Simulation summary

At the r²SCAN level, tetragonal Ta8CP3 (space group P422) shows a volumetric mass density of 14.37 g/cc, a mean NN distance of 2.493 Å, a cell length a of 5.834 Å, a unit-cell edge length c of 5.270 Å and a mean distance between the carbon site and the 10 closest atoms of 2.504 Å.